First-principles data

At the r²SCAN level, Sc₅Sb₄Se in I4/m shows a net spin moment of 0.00 Bohr magnetons per atom.
At the r²SCAN level, CuP2 in P21/c shows a net spin moment of 0.00 Bohr magnetons per atom.
At the HSE level, behierite (TaBO₄) shows a net spin moment of 0.00 Bohr magnetons per atom.
At the HSE06+D3 level, SrC₂ in Cmce shows a net spin moment of 0.00 Bohr magnetons per atom.
According to r²SCAN+U, CdV2O6 in C2/m has a net spin moment of 0.00 Bohr magnetons per atom.
At the r²SCAN+U+rVV10 level, ZrMnCl₄ in P3m1 shows a net spin moment of 0.00 Bohr magnetons per atom.
At the r²SCAN+rVV10 level, Sc4As3Te in Cmmm shows a net spin moment of 0.00 Bohr magnetons per atom.
According to r²SCAN+rVV10, Bi₂As in Imma has a net spin moment of 0.00 Bohr magnetons per atom.
At the r²SCAN+rVV10 level, CsRb2VTe4 in Cmc21 shows a net spin moment of 0.00 Bohr magnetons per atom.
At the r²SCAN+rVV10 level, Bi₂O₅Te in P1 shows a net spin moment of 0.00 Bohr magnetons per atom.
According to HSE, UPbK₂O₆ in Fm-3m has a net spin moment of 0.00 Bohr magnetons per atom.
At the r²SCAN level, Sr₂BaPN in P6₃/mmc shows a net spin moment of 0.00 Bohr magnetons per atom.